Calculated properties

crystal  case  functional  magnetization M [μB/atom]
Rh5Zn  (101) slab, approximately 10 Å thick, {331} in cubic notation, with cobalt replacing the outermost rhodium  LDA  0.36